According to PBEsol, Sc in hcp Ru at the symmetric tilt grain boundary with boundary plane (10-12) and rotation axis [1-210] (1 solute atom per 0.69 nm²) (remark: only its sign in r2SCAN was checked against measurements) has a Rice-Wang change in cleavage work per impurity atom (negative when embrittling), impurity left in place on cleavage of -0.34 eV.
According to r2SCAN, an O atom (bonded to 2 In and 1 Ga; 3.71 Å from the defect) at an O vacancy (charge +2; the missing O was bonded to 2 In and 1 Ga; nearest metals In at 2.6 Å, In at 2.6 Å, Zn at 2.8 Å, In at 2.9 Å and Ga at 3.1 Å) in amorphous InGaZnO4 quenched at 270 K/ps (remark: such values missed their lab check; a learned potential made the glass) has a ¹⁷O C_Q of 4.29 MHz and an EFG asymmetry parameter η of 0.44.
At the r2SCAN-D4//PBE0-D3(BJ) level, the gas-phase reaction W((CH3)3CN)2(N(CH3)2)2 → WH((CH3)3CN)2(N(CH3)2) + CH3NCH2 (remark: the same calculation in ωB97M-V missed its lab check on main-group barriers) shows a ΔH‡_298 (single step) of 200.7 kJ mol⁻¹.
At the ωB97M-V//ωB97X-D3(BJ) level, the process AsOI(g) + e⁻ → AsO(g) + I⁺(g) + 2e⁻ (remark: not checked against measurements) shows a thermodynamic threshold energy at 0 K of 12.38 eV.
At the transition-state theory on r2SCAN+rVV10 level, the reaction C5H7O2* + H2 → Hacac + H* at a full inhibitor layer of acetylacetone (enol) (bound by Hacac → C5H7O2* + ½ H2; 2.7 per nm²) on bare W(110) surface (surface cell area 1.48 nm², p = 10 Pa) (remark: this method missed its lab check on layers' densities and losses; the loss may only thin the layer) shows a log10(r_net / s⁻¹) per site at 150 °C, competing reactions neglected of -22.6, a log10(r_net / s⁻¹) per site at 250 °C, competing reactions neglected of -14.3, a log10(r_net / s⁻¹) per site at 350 °C, competing reactions neglected of -9.5 and a log10(r_net / s⁻¹) per site at 450 °C, competing reactions neglected of -6.8.
According to CCSD(T)//ωB97X-D3(BJ), electron-impact ion-pair dissociation of gas-phase [CuCl]2 into CuCl⁺ and CuCl⁻ (remark: not checked against measurements) has a thermodynamic threshold energy at 0 K of 11.14 eV.
According to r2SCAN+rVV10, a C atom (bonded to O and Co, and to 2 Si and Ti of the surface) of intact adsorbed CoCp(CO)2 on pristine C54 TiSi2(001) (surface coverage 0.64 nm⁻²) (remark: the thin slab distorts; the surface is metastable, as it has a lower form; at best metastable, as a reacted form is lower; a bond of the surface opens) has an interatomic distance between bonded C and O atoms of 1.49 Å, an interatomic distance between bonded C and Co atoms of 1.96 Å, a distance from C to the nearest surface Si atom of 1.88 Å, a C-Si bond length to surface (max) of 2.07 Å, an adsorbate–surface C–Ti bond length of 2.12 Å and a height h above the top non-H atom of the adsorbate-free slab of 0.9 Å.
At the HISS level, near-interfacial O_i defect in a SiO2/Si3N4 stack (depth of 2.9 Å in amorphous Si3N4 from interface 1, 2 Si neighbor(s) in charge state +1, 2 Si neighbor(s) in charge state -2) (remark: one site in one model; includes a wider rearrangement of the stack; not converged with the cell's size; the same calculation in HSE06 missed its lab check) shows a spacing of the (q/q−1) and (q+1/q) charge transition levels, U_eff = ε(q/q−1) − ε(q+1/q), at q = 0 of 2.90 eV and a spacing of the (q/q−1) and (q+1/q) charge transition levels, U_eff = ε(q/q−1) − ε(q+1/q), at q = -1 of -0.41 eV.
According to r2SCAN on r2SCAN+rVV10 geometries, the reaction Si-H + CH3OH → Si-OCH3 + H2 of one molecule with one Si-H bond in hydrogenated amorphous silicon carbonitride (SiCN:H) with 39% H (modelled as Si36N22C28H54) (at one 1.49 Å bond picked for a low transition state, with the attacked Si bonded to 1 H, 2 N and 1 C, and the leaving H to 1 Si) (remark: not checked against measurements; the glass is a bond-switching model) has a pre-reactive complex energy relative to the separated reactants (free molecule and empty glass) of -0.28 eV.
According to HSE06 on r2SCAN+rVV10 geometries, ZrO2:(La,Nb) in the polar Pca2₁ phase, on 6.25% and 6.25% of cation sites respectively (stress-free boundary conditions, one quasirandom Zr28La2Nb2O64 simulation cell, whole-cell polarization switching that swaps polar and spacer layers) has a calculated bandgap energy (at the transition state) of 4.71 eV.
At the ωB97M-V//ωB97X-D3(BJ) level, the gas-phase dissociative electron attachment e⁻ + acnac → CH3C(O)CHC(CH3)NCH2 + H⁻ (parent molecule: the neutral radical of the 4-methylamino-3-penten-2-onato ligand) (remark: not checked against measurements) shows a thermodynamic threshold energy at 0 K of 1.17 eV.
At the r2SCAN+rVV10 level, a C atom (in C2H6N; bonded to 3 H and N; one of 2 alike) of the adsorbed product of the step Hf(NMe2)4 → Hf(NMe2)3* + NMe2* on pristine (110) facet of rutile-type TiO2 (surface coverage 0.87 nm⁻²) (remark: the product may have lower forms) shows a shortest C-H bond distance of 1.09 Å, a longest C–H bond of 1.10 Å, an interatomic distance between bonded C and N atoms of 1.45 Å and a height h above the top non-H atom of the adsorbate-free slab of 1.6 Å.
At the r2SCAN ΔSCF on HSE06 geometries level, an O atom (bonded to 2 Si at 1.62 to 1.64 Å with an angle of 148°; 4.3 Å from the defect's centre; 1.0 Å into the amorphous SiO2 from the interface) at interstitial H (charge +1; 2.6 Å into the Si from the interface) in a stack of (111)Si/SiO2 structure (remark: atoms' shifts narrowly missed their lab check; one small model of the interface) shows an O 1s chemical shift from the average binding energy in the bulk-like region of the amorphous SiO2 in the absence of the defect of -0.66 eV.
At the CCSD(T)//ωB97X-D3(BJ) level, the gas-phase dissociation GaH2(OH) → GaH(OH) + H (remark: not checked against measurements) shows a bond cleavage energy at 0 K of 3.39 eV.
According to HSE06-D3(BJ)//r2SCAN+rVV10, the reaction MoCl5 → MoCl4* + Cl* at a full inhibitor layer of ethanol (bound by EtOH + OH* → C2H5O* + H2O; 3.4 per nm²), less one molecule per cell, on Mo native oxide, modeled as a-MoO3 with 4.1 OH/nm² (A = 1.46 nm² per cell) (remark: not checked against measurements; from a constrained structure, not a true saddle; one patch of a glass that a learned potential made; the top may be a constrained point on the way into the layer) has a transition-state energy referenced to the reactants at infinite separation of -0.82 eV and an ETS(inhibited) − ETS(uninhibited), each at its best site of -0.40 eV.
At the LC-ωPBE-D3(BJ)/SMD//B3LYP-D4 level, the wet-etch step in which aqueous F⁻ breaks the Al-N bond of the AlN cluster model Al(OH)2(H2O)-NHAl(OH)2(H2O) (plus 3 explicit H2O, etchant conc. 1 M, route beginning with attachment of the incoming group to the metal) (remark: this method missed its lab check; the metal has fewer neighbors than in many solids, so may react far more easily than its film; the metal may hold too few waters; ωB97M-V's barriers on metals are below measured ones; forms with a further bridge, which can be much lower, were left out) shows a maximum Gibbs energy rise from the reactants or any minimum to a later transition state at 25 °C of 56.1 kJ mol⁻¹ and a log10(k_Eyring/s⁻¹) per bond at 25 °C with 1 mol/L etchant of 3.0.
At the LAK + Landauer transport level, the Cl impurity in a Σ3 [1-10](112) symmetric tilt boundary of FCC Cu (dopant on Cu site, 3.19 dopant atoms/nm²) (remark: the same calculation in r2SCAN missed its lab check on pure metals' clean boundaries; may not be converged) shows a RA_doped − RA_clean of 0.655 fΩ m², a specific resistance (resistance × area) of 0.764 fΩ m², a R̄ of 46.2 % and a Landauer conductance divided by cross-sectional area of 0.6049 ×10¹⁵ S/m².
At the ωB97X-D3(BJ) level, gaseous Mo(CO)5(PF3)⁻ (doublet, anion of: pentacarbonyl(trifluorophosphine)molybdenum) shows a maximum C–Mo–P valence angle of 171 degrees.
According to LAK on r2SCAN geometries, an In atom (neighbours O at 2.03, 2.13, 2.16 and 2.54 Å; nearest metal Zn at 3.02 Å; 1.86 Å from the defect) with the most spin in its sphere at an O vacancy (charge +1; the missing O was bonded to 4 In; nearest metals In at 1.9 Å, In at 2.0 Å, In at 2.5 Å, Zn at 2.9 Å and In at 3.0 Å) in amorphous indium-zinc oxide (1:2 In:Zn) (remark: a learned potential made the glass; it may ionize in a larger cell; this form is never the stable one in HSE06) has an integrated s spin density within the atom's PAW sphere of 0.091 electrons, an on-site p spin magnetisation within the PAW radius of 0.066 electrons and a local d spin magnetization in the PAW sphere of 0.004 electrons.
At the LAK on r2SCAN geometries level, 3C-SiC (F-43m) with Al on 1.56% of the Si sites (7.6×10²⁰ cm⁻³) (periodic array of neutral dopants, at the undoped r2SCAN lattice, no spin-orbit coupling) (remark: not checked against measurements) shows an energy difference between the valence band edge and the Fermi level (Ev − EF) of 0.089 eV and an energy difference between the conduction band edge and the Fermi level (Ec − EF) of 2.188 eV.
At the ωB97M-V//ωB97X-D3(BJ) level, the breakup of the gaseous Co(OH)⁺ ion into a singly charged cobalt cation and neutral OH (remark: not checked against measurements) shows a reaction energy for dissociation at 0 K of 2.97 eV.
At the PBEsol ΔSCF on r2SCAN geometries level, the Si_Ga-V_Ga complex in monoclinic gallia (charge -2, on the Ga site with 4 O at 1.84 to 1.87 Å, atom: O with 3 Ga at 1.89 to 1.94 Å, 2.0 Å from the defect) (remark: such values missed their lab check) shows an O 1s BE shift referenced to the same crystallographic site in the pristine host of -1.86 eV and an O 1s core-level binding energy shift relative to the average over O sites in the perfect crystal of -1.75 eV.
At the r2SCAN + Boltzmann transport with a constant mean free path level, Ti2InC MAX phase (at the r2SCAN equilibrium geometry) (remark: not checked against measurements) shows a transverse Lorentz-force magnetoresistance Δρ/ρ (mean over three axes, B × MFP = 100 T nm) of 0.90 %, a transverse Lorentz-force magnetoresistance Δρ/ρ (mean over three axes, B × MFP = 1000 T nm) of 38 %, an ordinary (orbital) longitudinal magnetoresistance averaged over three axes at a field–mean-free-path product of 100 T nm of 0.12 % and an ordinary (orbital) longitudinal magnetoresistance averaged over three axes at a field–mean-free-path product of 1000 T nm of 2.2 %.
According to r2SCAN+rVV10, the reaction O-H* + HfCp(NMe2)3 → O-Hf(C5H5)(NMe2)2* + HNMe2 (HfCp(NMe2)3 = (cyclopentadienyl)tris(dimethylamido)hafnium) at a full inhibitor layer of 1,3-dimethylimidazol-2-ylidene (bound by IMe + H* → C5H9N2*; 0.8 per nm²) on amorphous HfO2 with 6.7 OH per nm² (1.19 nm² cell) (remark: one patch of a glass that a learned potential made) has a net Bader charge of the reacting H atom at the TS of 0.56 e, a net Bader charge of the reacting Hf atom at the TS of 2.46 e and a net Bader charge of the reacting N atom at the TS of -1.22 e.